Computed values

According to r2SCAN's bands fitted to HSE06's (with spin-orbit coupling), RbAs (P212121) has a band gap of the bands used, in HSE06 with spin-orbit coupling of 1.23 eV.
At the r2SCAN's bands fitted to HSE06's (with spin-orbit coupling) level, Bi<sub>2</sub>Mg<sub>4</sub>O<sub>9</sub> (P-3c1, trigonal) shows a band gap of the bands used, in HSE06 with spin-orbit coupling of 3.06 eV.
According to r2SCAN's bands fitted to HSE06's (with spin-orbit coupling), CuBe<sub>2</sub>GaSe<sub>4</sub> (I-42m, tetragonal) has a band gap of the bands used, in HSE06 with spin-orbit coupling of 2.68 eV.
At the r2SCAN's bands fitted to HSE06's (with spin-orbit coupling) level, SrGeSe<sub>2</sub> (P2<sub>1</sub>/c, monoclinic) (temperature: 600, bands: hse06, carriers: electrons, doping: 19) shows a band gap of the bands used, in HSE06 with spin-orbit coupling of 1.99 eV.